[TPSS] NiYSb (space group P6₃/mmc, hexagonal) (remark: doubtful: the k-mesh, or the interpolation on it, may be too coarse): density of states within about 0.2 eV of the Fermi level = 0.405 states/eV per atom
[LAK] C49 zirconium disilicide, uniaxial [100] strain of +1.5%: density of states within about 0.2 eV of the Fermi level = 0.240 states/eV per atom
[WC] ZnAu₃ (space group Cmmm, orthorhombic), cell parameters taken from Au₃Ag: density of states within about 0.2 eV of the Fermi level = 0.278 states/eV per atom
[optB86b-vdW] In₄Cu₂Ni (space group R3̄m, rhombohedral), under biaxial strain of +3% in the (0001) plane: density of states within about 0.2 eV of the Fermi level = 0.440 states/eV per atom
[TASK] Y2LuInO (space group P4/mmm), at 15 GPa: density of states within about 0.2 eV of the Fermi level = 0.460 states/eV per atom
[DFT-PBEsol] SnMgCa (space group P6₃mc, hexagonal): density of states within about 0.2 eV of the Fermi level = 0.147 states/eV per atom, shear modulus (Hill average) = 31.56 GPa, Young's modulus (Hill average) = 75.40 GPa, elastic constant C11 = 93.80 GPa, elastic constant C12 = 32.03 GPa, elastic constant C13 = 19.85 GPa
[DFT (r2SCAN)] Al₄CuAg (space group P4/mmm, tetragonal): density of states within about 0.2 eV of the Fermi level = 0.240 states/eV per atom
[optB86b-vdW] NiAs-type SnIr (space group P6₃/mmc, hexagonal): density of states within about 0.2 eV of the Fermi level = 0.392 states/eV per atom, mean Fermi velocity = 7.749 10⁵ m/s